According to r2SCAN meta-GGA, olivine-type LiO₄ScSi has a net magnetic moment μ of 0.00 μ_B/atom.
According to r2SCAN0, Sr8Ca7CuO16 in Fmmm has a net magnetic moment μ of 0.03 μ_B/atom.
At the r2SCAN+rVV10 level, AsCdInS in #160 shows a net magnetic moment μ of 0.00 μ_B/atom.
According to r2SCAN meta-GGA, Ir₂MnTh₂ in #71 has a net magnetic moment μ of 0.00 μ_B/atom.
At the r2SCAN+U level, Co₃Mn₄O₁₄ in #9 (remark: the magnetic order is undecided) shows a net magnetic moment μ of 0.62 μ_B/atom.
According to HSE06 hybrid DFT, CaNdAlO4 in Cmmm (remark: 4f moments left out) has a net magnetic moment μ of 0.00 μ_B/atom.
According to r2SCAN meta-GGA, PbScS2 in R-3m has a net magnetic moment μ of 0.00 μ_B/atom.
At the r2SCAN+rVV10 level, 2H-tantalum diselenide in #194 shows a net magnetic moment μ of 0.00 μ_B/atom.
According to r2SCAN+rVV10, Li4BaSb2 in R-3m has a net magnetic moment μ of 0.00 μ_B/atom.
At the DFT (PBEsol) level, B₄Mn₂W in #71 shows a net magnetic moment μ of 0.48 μ_B/atom.
At the r2SCAN+rVV10 level, C₅ClFY₂Zr₄ in #160 shows a net magnetic moment μ of 0.00 μ_B/atom.
At the r2SCAN meta-GGA level, Li6Ba8Mg2NF23 in Immm shows a net magnetic moment μ of 0.00 μ_B/atom.
According to r2SCAN meta-GGA, K₃Pt₄Sn₄ in #217 has a net magnetic moment μ of 0.00 μ_B/atom.
According to r2SCAN meta-GGA, CdS in P42/mnm has a net magnetic moment μ of 0.00 μ_B/atom.
According to HSEsol, AlCaFO₄Sr₂ in #127 has a net magnetic moment μ of 0.00 μ_B/atom.
According to r2SCAN meta-GGA, Ga₈O₁₆Sn₃ in #164 has a net magnetic moment μ of 0.00 μ_B/atom.